Computed values

AlNi2Mg [P4/mmm] | HSEsol | theoretical electronic band gap 0.0 eV